- reactant complex of the gas-phase oxidative addition Ir(MeCp) + HI → IrH(MeCp)I, 2S+1 = 3: ωB97X-D3(BJ) relative entropy at 298 K and 1 bar (vs. separated reactants) -138.2 J/(mol K), Hirshfeld charge of the first reactant fragment -0.20 e, excess of spin-up over spin-down electrons on the first reactant's atoms 1.88